When the (010) surface of InGaP2 (space group Cm) (8.0 Å film) is calculated with r2SCAN meta-GGA, the IP is 5.51 eV. When a (11$\bar{2}$0)-oriented surface of CdZn$_4$S$_2$Te$_3$ (space group R3m) (film 8.3 angstroms in thickness) is calculated with r2SCAN meta-GGA, the IP is 5.72 eV. We ran optB86b-vdW on an atomically thin sheet of RhPCl$_2$ (space group P3m1) (3-layer stack) (remark: doubtful) and found that its IP is 7.06 eV. We ran HSE06+D3 on a sheet of ScSb3Se4Te2 (space group Pm) (2 layers) (remark: doubtful) and found that its IP is 4.06 eV. When an atomically thin sheet of ordered InSe$_{0.5}$S$_{0.5}$ (space group Pmn2$_1$) (2-layer stack) is calculated with r2SCAN+D3(BJ), the IP is 6.09 eV. When a (11$\bar{2}$0)-oriented surface of ordered In$_{0.2}$Ga$_{0.8}$P (space group R3m) (film 5.9 angstroms in thickness) is calculated with DFT (PBEsol), the IP is 5.37 eV. When the (11-20) surface of InAl3As3Sb (space group R3m) (4.2 Å film) is calculated with HSE06 hybrid DFT, the IP is 5.84 eV. We ran HSE06 hybrid DFT on a (1 0 0)-oriented surface of RbSrSb (space group P4/nmm) (film 14.0 angstroms in thickness) and found that its IP is 3.53 eV.